[r²SCAN] Au1 C2 Nb4 Se1 (P6̄m2): electrons per atom (filled shells, Nb 4d) = 4.1, band centre from the Fermi level (filled shells, Nb 4d) = -3.51 eV, electrons per atom (filled shells, Au 5d) = 9.6, band centre from the Fermi level (filled shells, Au 5d) = -4.59 eV, electrons per atom (filled shells, C 2p) = 3.2, band centre from the Fermi level (filled shells, C 2p) = -4.72 eV
[r²SCAN] Ba1 Hg4 (I4/mmm): nearest neighbours (Hg–Hg) = 2.88 Å, nearest neighbours (Ba–Hg) = 3.52 Å
[r²SCAN] Ga1 Ho6 Ni2 (Immm): bulk modulus = 64 GPa
[r²SCAN] F6 In1 Li1 Sn1 (P3̄1c): electrons per atom (filled shells, In 5s) = 0.4, band centre from the valence band top (filled shells, In 5s) = -6.48 eV, electrons per atom (filled shells, In 5p) = 0.6, band centre from the valence band top (filled shells, In 5p) = -4.85 eV, electrons per atom (filled shells, Sn 5s) = 1.8, band centre from the valence band top (filled shells, Sn 5s) = -3.18 eV